Computed values

According to HISS, regular aluminum-oxygen bond near the interface of amorphous Al2O3 on amorphous In3GaZn2O8 (0.0 Å into the amorphous Al2O3 from interface 1, total charge 0, reaction: among the atoms of Al-O + H2, a step that breaks In-O, In-O, Zn-O, O-Al, O-Al, Al-O and H-H and forms Ga-H, Ga-O, In-H, Zn-O, Zn-O, O-Al, O-H and Al-O) (remark: one path at one site in one model; a more direct path may be much lower; may include a change elsewhere in the stack; more than one step, with one saddle converged; not checked against measurements) has an E_a (forward) of 2.62 eV and a reverse energy barrier of 2.08 eV.
According to r²SCAN, a regular Ge-O bond near the interface of GeO2 on Ge(001) (1.4 Å into the amorphous GeO2 from interface 1, total charge 0, reaction: Ge-O + HF → Ge-F + H-O) (remark: one path at one site in one model; may include a change elsewhere in the stack; the bonds that change differ from those named; more than one step, with one saddle converged; the reactants have a lower arrangement; not checked against measurements) has an E_a (forward) of 0.46 eV.
According to HISS, a regular Al-O bond near the interface of Al2O3 on Al0.25Ga0.75N(0001) (1.6 Å into the amorphous Al2O3 from interface 1, the Ga face, (0001), of Al0.25Ga0.75N against Al2O3, total charge 0, reaction: Al-O + H2 → Al-H + H-O) (remark: one path at one site in one model; not checked against measurements) has an E_a (forward) of 0.34 eV, a reverse energy barrier of 0.07 eV and a reaction energy, ΔE of 0.27 eV.
At the HSE level, an N dangling bond bonded to two Si, close to the interface of Si2N2O on (001) Si (0.9 Å into the amorphous Si2N2O from interface 1, total charge +1, reaction: among the atoms of N-H + H on an anion, a step that breaks Si-H, Si-Si, Si-H and N-H and forms Si-Si, Si-N and H-H) (remark: one path at one site in one model; a more direct path may be much lower; an end point may not be fully relaxed; more than one step, with one saddle converged; the path dips below its start; not checked against measurements) shows an E_a (forward) of 1.01 eV.
At the HISS level, the Si-O• defect near the SiO2/Si(001) interface in interface model 2 (3.4 Å into the amorphous SiO2 from interface 2, total charge 0, reaction: O-H → bare O + H in a nearby bond) (remark: one path at one site in one model; an end point may not be fully relaxed; not checked against measurements) shows an E_a (forward) of 3.89 eV.
At the HISS level, a Si dangling bond (backed by two Si and one O) near the interface of La-doped HfO2/SiO2 on Si(001) (0.5 Å into the Si from interface 1, the upper (001) face of Si against SiO2, total charge 0, reaction: Si• + H2 → Si-H + H) (remark: one path at one site in one model; the released atom ends up bonded, not free; may include a change elsewhere in the stack; the same calculation in HSE06 missed its lab check) shows an E_a (forward) of 0.92 eV.
At the HSE level, an O vacancy near the interface of amorphous Al2O3 on amorphous InGaZn4O7 (0.2 Å into the amorphous InGaZn4O7 from interface 2, total charge +1, reaction: H in the O vacancy → the vacancy + H on a nearby anion) (remark: one path at one site in one model; may include a change elsewhere in the stack; not checked against measurements) shows an E_a (forward) of 1.58 eV.
At the RPBE level, a Ga dangling bond with two As and one O back-bond near the Al2O3/Ga-terminated GaAs(001) interface (0.5 Å into the GaAs from interface 2, the lower cation-terminated (001) face of GaAs against Al2O3, total charge 0, reaction: Ga• + HF → Ga-F + H) (remark: one path at one site in one model; the released atom ends up bonded, not free; not checked against measurements) shows an E_a (forward) of 0.09 eV.
At the LC-ωPBE level, a Ga dangling bond (backed by three N) near the interface of SiO2 on the polar faces of Al0.25Ga0.75N (0.6 Å into the Al0.25Ga0.75N from interface 1, the metal face, (0001), of Al0.25Ga0.75N against SiO2, total charge 0, reaction: among the atoms of Ga• + HF, a step that breaks O-H and forms O-H) (remark: one path at one site in one model; a more direct path may be much lower; the reactants have a lower arrangement; not checked against measurements) shows an E_a (forward) of 1.33 eV.
At the HSE level, non-defect O atom near the interface of a-InGa3Zn2O8 with an a-Al2O3 overlayer (2.4 Å into the amorphous InGa3Zn2O8 from interface 1, total charge +1, reaction: O-H → H on another O, sought towards the channel's middle) (remark: one path at one site in one model; not checked against measurements) shows an E_a (forward) of 0.05 eV, a reverse energy barrier of 0.18 eV and a reaction energy, ΔE of -0.13 eV.
At the RPBE level, regular aluminum-oxygen bond near the interface of amorphous HfO2 on amorphous Al2O3 (1.3 Å into the amorphous Al2O3 from interface 1, total charge 0, reaction: Al-O + H2 → Al-H + H-O) (remark: one path at one site in one model; the bonds that change differ from those named; not checked against measurements) shows an E_a (forward) of 1.20 eV, a reverse energy barrier of 0.00 eV and a reaction energy, ΔE of 1.20 eV.
According to HISS, a-SiO2/a-InGaZnO4 interface with a nearby oxygen vacancy (0.3 Å into the amorphous SiO2 from interface 1, total charge +1, reaction: H in the O vacancy → the vacancy + H on a nearby anion) (remark: one path at one site in one model; not checked against measurements) has an E_a (forward) of 2.06 eV, a reverse energy barrier of 1.38 eV and a reaction energy, ΔE of 0.68 eV.
At the r²SCAN level, V_O defect in the interface region of Si4O5N2 on Si(001) (1.9 Å into the amorphous Si4O5N2 from interface 1, total charge 0, reaction: among the atoms of Si-Si + H2O, a step that breaks Si-Si and O-H and forms Si-H and Si-H) (remark: one path at one site in one model; a more direct path may be much lower; not checked against measurements) shows an E_a (forward) of 0.85 eV and a reverse energy barrier of 0.71 eV.
According to r2SCAN+rVV10, regular aluminum-oxygen bond near the interface of amorphous Al2O3 on amorphous InGaZnO4 (0.3 Å into the amorphous InGaZnO4 from interface 1, total charge 0, reaction: among the atoms of Al-O + HF, a step that breaks In-O, In-O, In-O, In-O, In-O, O-Al and O-H and forms In-F, In-O, In-O, In-O, In-O, O-Al and O-H) (remark: one path at one site in one model; a more direct path may be much lower; may include a change elsewhere in the stack; not checked against measurements) has an E_a (forward) of 1.79 eV and a reverse energy barrier of 1.56 eV.
According to RPBE, an O vacancy near the interface of nitrided SiO2 on the polar faces of 4H-SiC (0.4 Å into the amorphous SiO2 from interface 1, the Si face, (0001), of 4H-SiC against nitrided SiO2, total charge 0, reaction: Si-Si + H2O → Si-OH + H-Si) (remark: one path at one site in one model; may include a change elsewhere in the stack; an end point may not be fully relaxed; not checked against measurements) has an E_a (forward) of 1.14 eV, a reverse energy barrier of 1.65 eV and a reaction energy, ΔE of -0.51 eV.
At the HISS level, a near-interface Si dangling bond with one Si–Si and two Si–O back bonds in a stack of SiO2 on Si0.75Ge0.25(110) coherently strained to Si (1.4 Å into the amorphous SiO2 from interface 1, total charge 0, reaction: Si• + H2O → Si-OH + H) (remark: one path at one site in one model; the released atom ends up bonded, not free; an end point may not be fully relaxed; more than one step, with one saddle converged; the path dips below its start; not checked against measurements) shows an E_a (forward) of 0.59 eV.
At the HSE level, a near-interface N dangling bond back-bonded to two Si for Si3N4 on polar Al0.25Ga0.75N faces (2.7 Å into the amorphous Si3N4 from interface 1, the metal face, (0001), of Al0.25Ga0.75N against Si3N4, total charge 0, reaction: N• + H2 → N-H + H) (remark: one path at one site in one model; the dangling bond's spin starts on another atom; the released atom ends up bonded, not free; more than one step, with one saddle converged; not checked against measurements) shows an E_a (forward) of 0.20 eV and a reverse energy barrier of 1.89 eV.
According to r2SCAN+rVV10, a Ga dangling bond back-bonded to three N atoms near the interface of SiO2 on the polar faces of GaN (0.7 Å into the GaN from interface 1, the Ga face, (0001), of GaN against SiO2, total charge 0, reaction: Ga-H + HF → Ga-F + H2) (remark: one path at one site in one model; the H2 is bound to the site; an end point may not be fully relaxed; more than one step, with one saddle converged; not checked against measurements) has an E_a (forward) of 0.29 eV.
According to r2SCAN+rVV10, regular gallium-oxygen bond near the interface of amorphous HfO2 on amorphous InGaZnO4 (1.4 Å into the amorphous InGaZnO4 from interface 1, total charge 0, reaction: among the atoms of Ga-O + HF, a step that breaks Ga-O, In-O, In-O, In-O, In-F, In-O, In-O, Zn-O, Zn-O, O-Hf, O-Hf and Hf-O and forms Ga-F, Ga-O, Ga-O, Ga-O, In-O, In-O, In-O, In-O, Zn-O, O-Hf, Hf-O, Hf-O and Hf-H) (remark: one path at one site in one model; a more direct path may be much lower; may include a change elsewhere in the stack; not checked against measurements) has an E_a (forward) of 1.33 eV and a reverse energy barrier of 0.18 eV.
According to HISS, an O vacancy near the interface of amorphous HfO2 on monolayer WSe2 (2.5 Å into the amorphous HfO2 from interface 1, total charge +1, reaction: H in the O vacancy → the vacancy + H on a nearby anion) (remark: one path at one site in one model; not checked against measurements) has an E_a (forward) of 2.40 eV, a reverse energy barrier of 0.35 eV and a reaction energy, ΔE of 2.05 eV.
According to HISS, an N vacancy in the near-interface region of Si3N4 on polar-face GaN (6.0 Å into the GaN from interface 2, the N face, (000-1), of GaN against Si3N4, total charge +2, reaction: H in the N vacancy → the vacancy + H on a nearby anion) (remark: one path at one site in one model; not checked against measurements) has an E_a (forward) of 2.62 eV.
According to HISS, an As dangling bond (backed by three Ga) near the interface of HfO2 on GaAs(110) (1.2 Å into the GaAs from interface 2, the lower (110) face of GaAs against HfO2, total charge +1, reaction: among the atoms of As-H + H on an anion, a step that breaks As-H and O-H and forms As-H and As-H) (remark: one path at one site in one model; a more direct path may be much lower; not checked against measurements) has an E_a (forward) of 1.77 eV.
At the r²SCAN level, a regular O atom near the interface of amorphous Al2O3 on ZnO(11-20) (1.7 Å into the amorphous Al2O3 from interface 1, total charge +1, reaction: O-H → H on another O, sought towards the channel's middle) (remark: one path at one site in one model; not checked against measurements) shows an E_a (forward) of 0.20 eV, a reverse energy barrier of 0.09 eV and a reaction energy, ΔE of 0.10 eV.
According to HISS, a regular Hf-O bond near the interface of orthorhombic Hf0.5Zr0.5O2(100) on amorphous SiO2 (0.2 Å into the orthorhombic Hf0.5Zr0.5O2 from interface 1, total charge 0, reaction: among the atoms of Hf-O + H2O, a step that breaks Hf-O, O-Si and O-H and forms O-H) (remark: one path at one site in one model; a more direct path may be much lower; not checked against measurements) has an E_a (forward) of 1.06 eV and a reverse energy barrier of 0.77 eV.
At the RPBE level, near-interface trivalent silicon (two Si back bonds, one O back bond), HfO2 on Si(001) (0.6 Å into the Si from interface 2, the lower (001) face of Si against HfO2, total charge 0, reaction: Si-H + H′2 → Si-H′ + HH′) (remark: one path at one site in one model; the reactants have a lower arrangement; the same calculation in HSE06 missed its lab check) shows an E_a (forward) of 1.62 eV.
At the r²SCAN level, a regular As-As bond near the interface of Al2O3 on As-terminated In0.5Ga0.5As(001) (1.2 Å into the In0.5Ga0.5As from interface 1, the upper As-terminated (001) face of In0.5Ga0.5As against Al2O3, total charge 0, reaction: among the atoms of As-As + H2O, a step that breaks As-Al and O-H and forms As-H) (remark: one path at one site in one model; a more direct path may be much lower; not checked against measurements) shows an E_a (forward) of 0.43 eV and a reverse energy barrier of 1.01 eV.
According to r²SCAN, non-defect O atom near the interface of a-InGaZn4O7 with an a-HfO2 overlayer (3.1 Å into the amorphous HfO2 from interface 2, total charge +1, reaction: O-H → H on another O, sought towards the channel's middle) (remark: one path at one site in one model; not checked against measurements) has an E_a (forward) of 0.24 eV.
According to r²SCAN, a regular Si-O bond near the interface of Al2O3 on Si(001) (0.0 Å into the Si from interface 1, the upper (001) face of Si against Al2O3, total charge 0, reaction: Si-O + H2O → Si-OH + H-O) (remark: one path at one site in one model; the bonds that change differ from those named; not checked against measurements) has an E_a (forward) of 2.14 eV, a reverse energy barrier of 0.88 eV and a reaction energy, ΔE of 1.26 eV.
At the HSE level, a regular O atom near the interface of amorphous Al2O3 on β-Ga2O3(-201) (1.1 Å into the amorphous Al2O3 from interface 1, total charge +1, reaction: O-H → H on another O, sought towards the channel's middle) (remark: one path at one site in one model; not checked against measurements) shows an E_a (forward) of 0.03 eV, a reverse energy barrier of 0.04 eV and a reaction energy, ΔE of 0.00 eV.
According to r²SCAN, an O vacancy near the interface of amorphous Al2O3 on bixbyite In2O3(001) (1.2 Å into the amorphous Al2O3 from interface 1, total charge +1, reaction: H in the O vacancy → the vacancy + H on a nearby anion) (remark: one path at one site in one model; may include a change elsewhere in the stack; not checked against measurements) has an E_a (forward) of 1.60 eV, a reverse energy barrier of 0.48 eV and a reaction energy, ΔE of 1.12 eV.
According to r²SCAN, a Ge dangling bond (backed by two Ge and one O) near the interface of HfO2 on Ge(001) (0.4 Å into the Ge from interface 2, the lower (001) face of Ge against HfO2, total charge +1, reaction: Ge-H + H in a bond of the channel → bare Ge + H2) (remark: one path at one site in one model; an end point may not be fully relaxed; may include a change elsewhere in the stack; more than one step, with one saddle converged; not checked against measurements) has an E_a (forward) of 0.63 eV.